{"formula": "Al₂NiTi₆", "sg": "P-62m", "xc": "r²SCAN", "magnitude of the Al quadrupole coupling constant [MHz]": 10.6, "highest Al NQR frequency [MHz]": 3.17}
{"formula": "CaNi2Ge", "sg": "P63/mmc", "xc": "r²SCAN", "magnitude of the Ni quadrupole coupling constant [MHz]": 13.0, "highest Ni NQR frequency [MHz]": 6.48, "V_zz at the Ge nucleus [×10²¹ V/m²]": 14.2, "η_Q(Ge)": 0.00, "magnitude of the Ge quadrupole coupling constant [MHz]": 67.1, "highest Ge NQR frequency [MHz]": 11.2}
{"formula": "AlNiCu₂", "sg": "P4/mmm", "xc": "r²SCAN", "magnitude of the Ni quadrupole coupling constant [MHz]": 11.8, "highest Ni NQR frequency [MHz]": 5.92, "V_zz at the Al nucleus [×10²¹ V/m²]": 0.60, "η_Q(Al)": 0.00, "magnitude of the Al quadrupole coupling constant [MHz]": 2.13, "highest Al NQR frequency [MHz]": 0.638}
{"formula": "TiV2Pd9", "sg": "P4/mmm", "xc": "r²SCAN", "magnitude of the V quadrupole coupling constant [MHz]": 0.286, "highest V NQR frequency [MHz]": 0.061}
{"formula": "IrNiSb", "sg": "P4/nmm", "xc": "r²SCAN", "magnitude of the Sb quadrupole coupling constant [MHz]": 116, "highest Sb NQR frequency [MHz]": 34.8}
{"formula": "GaCsAsH", "sg": "P3m1", "xc": "r2SCAN+rVV10", "magnitude of the Ga quadrupole coupling constant [MHz]": 17.0, "highest Ga NQR frequency [MHz]": 8.51, "V_zz at the As nucleus [×10²¹ V/m²]": -15.1, "η_Q(As)": 0.00, "magnitude of the As quadrupole coupling constant [MHz]": 113, "highest As NQR frequency [MHz]": 56.7}
{"formula": "SrIn4Sn4", "sg": "P42/nmc", "xc": "r²SCAN", "magnitude of the In quadrupole coupling constant [MHz]": 128, "highest In NQR frequency [MHz]": 20.2, "V_zz at the Sn nucleus [×10²¹ V/m²]": -9.26, "η_Q(Sn)": 0.75}
{"formula": "BiTi", "sg": "P6₃/mmc", "xc": "r²SCAN", "magnitude of the Bi quadrupole coupling constant [MHz]": 72.1, "highest Bi NQR frequency [MHz]": 11.7}